When rhombohedral RbScS$_2$ [R$\bar{3}$m] is calculated with DFT-r2SCAN, the rms vibrational amplitude of rubidium along a single axis at T = 0 K is 0.050 Å, the rms vibrational amplitude of scandium along a single axis at T = 0 K is 0.047 Å and the rms vibrational amplitude of sulfur along a single axis at T = 0 K is 0.051 Å.
When trigonal RhSF [P3m1] is calculated with r2SCAN+rVV10, the rms vibrational amplitude of rhodium along a single axis at T = 0 K is 0.034 Å, the rms vibrational amplitude of sulfur along a single axis at T = 0 K is 0.044 Å and the rms vibrational amplitude of fluorine along a single axis at T = 0 K is 0.062 Å.
We ran DFT-r2SCAN on junitoite (CaZn$_2$Si$_2$O$_7$·H$_2$O) and found that its rms vibrational amplitude of calcium along a single axis at T = 0 K is 0.050 Å, its rms vibrational amplitude of zinc along a single axis at T = 0 K is 0.043 Å, its rms vibrational amplitude of hydrogen along a single axis at T = 0 K is 0.139 Å, its rms vibrational amplitude of silicon along a single axis at T = 0 K is 0.042 Å and its rms vibrational amplitude of oxygen along a single axis at T = 0 K is 0.060 Å.
When cubic caesium hexachloroplumbate(IV) (Cs$_2$PbCl$_6$) [Fm$\bar{3}$m] is calculated with r2SCAN+rVV10, the rms vibrational amplitude of cesium along a single axis at T = 0 K is 0.051 Å, the rms vibrational amplitude of lead along a single axis at T = 0 K is 0.038 Å and the rms vibrational amplitude of chlorine along a single axis at T = 0 K is 0.065 Å.
We ran DFT-r2SCAN on monoclinic Ca$_2$ZrTiO$_6$ [P2$_1$/c] and found that its rms vibrational amplitude of calcium along a single axis at T = 0 K is 0.049 Å, its rms vibrational amplitude of zirconium along a single axis at T = 0 K is 0.033 Å, its rms vibrational amplitude of titanium along a single axis at T = 0 K is 0.039 Å and its rms vibrational amplitude of oxygen along a single axis at T = 0 K is 0.057 Å.
When NiMnP2O7 [C2] is calculated with r2SCAN+U, the rms vibrational amplitude of nickel along a single axis at T = 0 K is 0.041 Å, the rms vibrational amplitude of manganese along a single axis at T = 0 K is 0.048 Å, the rms vibrational amplitude of phosphorus along a single axis at T = 0 K is 0.039 Å and the rms vibrational amplitude of oxygen along a single axis at T = 0 K is 0.058 Å.
We ran DFT-r2SCAN on LaNiSi2 [Cmcm] and found that its rms vibrational amplitude of lanthanum along a single axis at T = 0 K is 0.033 Å, its rms vibrational amplitude of nickel along a single axis at T = 0 K is 0.042 Å and its rms vibrational amplitude of silicon along a single axis at T = 0 K is 0.051 Å.
When triclinic Cu$_4$NiSi$_2$S$_7$ [P1] is calculated with DFT-r2SCAN, the rms vibrational amplitude of copper along a single axis at T = 0 K is 0.052 Å, the rms vibrational amplitude of nickel along a single axis at T = 0 K is 0.047 Å, the rms vibrational amplitude of silicon along a single axis at T = 0 K is 0.048 Å and the rms vibrational amplitude of sulfur along a single axis at T = 0 K is 0.049 Å.
We ran DFT-r2SCAN on orthorhombic calcium borohydride borate (Ca$_3$(BH$_4$)$_3$(BO$_3$)) [Cmc2$_1$] and found that its rms vibrational amplitude of calcium along a single axis at T = 0 K is 0.055 Å, its rms vibrational amplitude of hydrogen along a single axis at T = 0 K is 0.155 Å, its rms vibrational amplitude of boron along a single axis at T = 0 K is 0.072 Å and its rms vibrational amplitude of oxygen along a single axis at T = 0 K is 0.060 Å.
We ran DFT-r2SCAN on LiCu2SbS4 [I-42m] and found that its rms vibrational amplitude of lithium along a single axis at T = 0 K is 0.093 Å, its rms vibrational amplitude of copper along a single axis at T = 0 K is 0.055 Å, its rms vibrational amplitude of antimony along a single axis at T = 0 K is 0.038 Å and its rms vibrational amplitude of sulfur along a single axis at T = 0 K is 0.054 Å.
We ran DFT-r2SCAN on hexagonal Nb$_4$GaC$_3$ [P6$_3$/mmc] and found that its rms vibrational amplitude of niobium along a single axis at T = 0 K is 0.031 Å, its rms vibrational amplitude of gallium along a single axis at T = 0 K is 0.044 Å and its rms vibrational amplitude of carbon along a single axis at T = 0 K is 0.050 Å.
When orthorhombic ZnInRhO$_4$ [Imma] is calculated with DFT-r2SCAN, the rms vibrational amplitude of zinc along a single axis at T = 0 K is 0.042 Å, the rms vibrational amplitude of indium along a single axis at T = 0 K is 0.033 Å, the rms vibrational amplitude of rhodium along a single axis at T = 0 K is 0.029 Å and the rms vibrational amplitude of oxygen along a single axis at T = 0 K is 0.051 Å.
We ran r2SCAN+U on rutile nickelous fluoride [P4$_2$/mnm] and found that its rms vibrational amplitude of nickel along a single axis at T = 0 K is 0.039 Å and its rms vibrational amplitude of fluorine along a single axis at T = 0 K is 0.059 Å.
When monoclinic Y$_2$MgTe$_4$ [C2/m] is calculated with r2SCAN+rVV10, the rms vibrational amplitude of yttrium along a single axis at T = 0 K is 0.042 Å, the rms vibrational amplitude of magnesium along a single axis at T = 0 K is 0.066 Å and the rms vibrational amplitude of tellurium along a single axis at T = 0 K is 0.040 Å.
We ran DFT-r2SCAN on type-II clathrate elemental silicon and found that its rms vibrational amplitude of silicon along a single axis at T = 0 K is 0.049 Å.
We ran DFT-r2SCAN on aluminate sodalite Ca$_4$Al$_6$O$_{12}$S and found that its rms vibrational amplitude of calcium along a single axis at T = 0 K is 0.052 Å, its rms vibrational amplitude of aluminum along a single axis at T = 0 K is 0.045 Å, its rms vibrational amplitude of oxygen along a single axis at T = 0 K is 0.061 Å and its rms vibrational amplitude of sulfur along a single axis at T = 0 K is 0.057 Å.
When rhombohedral tellurium (Te) [R$\bar{3}$] is calculated with r2SCAN+rVV10, the rms vibrational amplitude of tellurium along a single axis at T = 0 K is 0.044 Å.
When triclinic SrCuCr$_2$O$_8$ [P$\bar{1}$] is calculated with DFT-r2SCAN, the rms vibrational amplitude of strontium along a single axis at T = 0 K is 0.052 Å, the rms vibrational amplitude of copper along a single axis at T = 0 K is 0.044 Å, the rms vibrational amplitude of chromium along a single axis at T = 0 K is 0.040 Å and the rms vibrational amplitude of oxygen along a single axis at T = 0 K is 0.064 Å.
When ZnGaPS [R3m] is calculated with DFT-r2SCAN, the rms vibrational amplitude of zinc along a single axis at T = 0 K is 0.047 Å, the rms vibrational amplitude of gallium along a single axis at T = 0 K is 0.042 Å, the rms vibrational amplitude of phosphorus along a single axis at T = 0 K is 0.047 Å and the rms vibrational amplitude of sulfur along a single axis at T = 0 K is 0.049 Å.
We ran DFT-r2SCAN on marcasite lithium superoxide [Pnnm] and found that its rms vibrational amplitude of lithium along a single axis at T = 0 K is 0.087 Å and its rms vibrational amplitude of oxygen along a single axis at T = 0 K is 0.065 Å.
We ran r2SCAN+rVV10 on tetragonal Ba$_4$In$_2$Te$_2$S$_5$ [P4/mbm] and found that its rms vibrational amplitude of barium along a single axis at T = 0 K is 0.041 Å, its rms vibrational amplitude of indium along a single axis at T = 0 K is 0.040 Å, its rms vibrational amplitude of tellurium along a single axis at T = 0 K is 0.042 Å and its rms vibrational amplitude of sulfur along a single axis at T = 0 K is 0.057 Å.
When tetragonal NaBa$_4$CuO$_4$(CO$_3$)$_2$ [I$\bar{4}$2m] is calculated with DFT-r2SCAN, the rms vibrational amplitude of sodium along a single axis at T = 0 K is 0.057 Å, the rms vibrational amplitude of barium along a single axis at T = 0 K is 0.037 Å, the rms vibrational amplitude of copper along a single axis at T = 0 K is 0.037 Å, the rms vibrational amplitude of carbon along a single axis at T = 0 K is 0.055 Å and the rms vibrational amplitude of oxygen along a single axis at T = 0 K is 0.069 Å.
When trigonal barium metaantimonate (BaSb$_2$O$_6$) [P$\bar{3}$1m] is calculated with DFT-r2SCAN, the rms vibrational amplitude of barium along a single axis at T = 0 K is 0.039 Å, the rms vibrational amplitude of antimony along a single axis at T = 0 K is 0.031 Å and the rms vibrational amplitude of oxygen along a single axis at T = 0 K is 0.056 Å.
We ran DFT-r2SCAN on monoclinic Ba$_2$PrRuO$_6$ [C2/m] and found that its rms vibrational amplitude of barium along a single axis at T = 0 K is 0.040 Å, its rms vibrational amplitude of praseodymium along a single axis at T = 0 K is 0.031 Å, its rms vibrational amplitude of ruthenium along a single axis at T = 0 K is 0.030 Å and its rms vibrational amplitude of oxygen along a single axis at T = 0 K is 0.065 Å.